A 2D slab of SnZrS₄ was studied in r2SCAN, where its electron affinity equals 6.26 eV.